PBEsol run on PdCo2Pt intermetallic (C2/m) finished: ρ = 13.50 g/cm^3, average nearest-neighbour interatomic distance = 2.604 angstrom, cell length a = 8.603 angstrom, length of lattice vector b = 2.651 angstrom, c = 4.596 angstrom, lattice angle β of the conventional cell = 100.2 deg
LDA run on GaAlAsSb (Pm), m/n superlattice, m = 2, n = 2 finished: average distance d_avg from Al to the 4 nearest atoms = 2.551 angstrom, average distance d_avg from Ga to the 4 nearest atoms = 2.536 angstrom
PBEsol run on HgCdSeTe (Pmm2) finished: V/N = 31.5 Å3/atom
SevenNet-l3i5 (machine-learned potential) run on LuCsSeS (P2_1/m), m/n superlattice, m = 2, n = 2 finished: Voigt–Reuss–Hill shear modulus = 22.03 GPa, polycrystalline Young's modulus (Hill) = 55.46 GPa, Hill-averaged Poisson ratio = 0.259, polycrystalline P-wave velocity = 3.419 km/s, S-wave velocity of the polycrystalline material = 1.951 km/s, θD from elastic constants = 207.6 K